Simulation summary

alpha-alumina (R3̄c, rhombohedral), H–Ga defect pair (Hᵢ–Ga_Al), μ_tot(q = -2) = 1 μB, μ_tot(q = -3) = 0 μB, q = -3 in a metastable atomic configuration / r2SCAN (remark: the pair isn't bound at some charges; one charge would lose its carrier to a band; such values missed their lab check) / reorganization energy in charge state -2, from the optimized geometry of charge state -3 1.45 eV / S (q = -2, from the q = -3 geometry) 22 / ħω_eff, charge state q = -2, along the -2/-3 configuration coordinate 58 meV / ħω_eff, charge state q = -3, along the -2/-3 configuration coordinate 55 meV / emission linewidth at 0 K for hole capture by the -3 charge state 0.76 eV
monoclinic HfO2 (P21/c), W on Hf's site next to a vacancy of O, on the O site with 3 Hf neighbours at a mean 2.08 Å, net spin 3 μB at charge -1 and 2 μB at charge -2 / r2SCAN (remark: the spin is unsure; such values missed their lab check) / reorganization energy in charge state -1, from the optimized geometry of charge state -2 0.90 eV / S (q = -1, from the q = -2 geometry) 28 / ħω_eff, charge state q = -1, along the -1/-2 configuration coordinate 25 meV / reorganization energy in charge state -2, from the optimized geometry of charge state -1 0.88 eV / S (q = -2, from the q = -1 geometry) 25 / ħω_eff, charge state q = -2, along the -1/-2 configuration coordinate 28 meV
rutile titanium dioxide, Ti vacancy (V_Ti), μ_tot(q = -1) = 1 μB, μ_tot(q = -2) = 0 μB, q = -2 in a metastable atomic configuration / HSE06 (remark: one charge is never the lowest (negative U); depends on the cell's size; such values missed their lab check) / reorganization energy in charge state -1, from the optimized geometry of charge state -2 1.57 eV / S (q = -1, from the q = -2 geometry) 46 / ħω_eff, charge state q = -1, along the -1/-2 configuration coordinate 30 meV / reorganization energy in charge state -2, from the optimized geometry of charge state -1 1.55 eV / S (q = -2, from the q = -1 geometry) 38 / ħω_eff, charge state q = -2, along the -1/-2 configuration coordinate 37 meV
cubic zinc sulfide, S vacancy (V_S), spin-polarized, total moment 0 μB at charge state 0 and 1 μB at charge state -1 / HSE06 (remark: such values missed their lab check) / reorganization energy in charge state 0, from the optimized geometry of charge state -1 0.79 eV / S (q = 0, from the q = -1 geometry) 55 / ħω_eff, charge state q = 0, along the 0/-1 configuration coordinate 13 meV / ħω_eff, charge state q = -1, along the 0/-1 configuration coordinate 15 meV / emission linewidth at 0 K for hole capture by the -1 charge state 0.27 eV
InGaZnO₄ (IGZO) (P2/m, monoclinic), Zn–N defect pair (Zn_Ga–N_O), ordered cation arrangement, at the O site with 2 Ga and 2 Zn nearest neighbours, mean distance 1.99 Å, net magnetization 2 μB in charge state +2 and 1 μB in charge state +1, metastable structure in charge state +1 / DD-r2SCAN (remark: one charge is never the lowest (negative U); such values missed their lab check) / reorganization energy in charge state +2, from the optimized geometry of charge state +1 1.42 eV / S (q = +2, from the q = +1 geometry) 41 / ħω_eff, charge state q = +2, along the +2/+1 configuration coordinate 31 meV / reorganization energy in charge state +1, from the optimized geometry of charge state +2 1.55 eV / S (q = +1, from the q = +2 geometry) 44 / ħω_eff, charge state q = +1, along the +2/+1 configuration coordinate 32 meV
rutile tin dioxide, O vacancy (V_O), spin-polarized, total moment 1 μB at charge state +1 and 0 μB at charge state 0 / r2SCAN (remark: such values missed their lab check) / reorganization energy in charge state +1, from the optimized geometry of charge state 0 0.85 eV / S (q = +1, from the q = 0 geometry) 35 / ħω_eff, charge state q = +1, along the +1/0 configuration coordinate 18 meV / ħω_eff, charge state q = 0, along the +1/0 configuration coordinate 19 meV / emission linewidth at 0 K for hole capture by the 0 charge state 0.44 eV
MgO (Fm-3m), interstitial H, net spin 0 μB at charge +1 and 1 μB at charge 0 / DD-r2SCAN (remark: one charge is never the lowest (negative U); such values missed their lab check) / reorganization energy in charge state +1, from the optimized geometry of charge state 0 4.32 eV
sinoite (disilicon dinitride oxide), B-on-Si substitution (B_Si), spin-polarized, total moment 1 μB at charge state 0 and 0 μB at charge state -1 / HSE06 (remark: such values missed their lab check) / reorganization energy in charge state 0, from the optimized geometry of charge state -1 0.71 eV / S (q = 0, from the q = -1 geometry) 9.2 / ħω_eff, charge state q = 0, along the 0/-1 configuration coordinate 65 meV / reorganization energy in charge state -1, from the optimized geometry of charge state 0 1.07 eV / S (q = -1, from the q = 0 geometry) 13 / ħω_eff, charge state q = -1, along the 0/-1 configuration coordinate 77 meV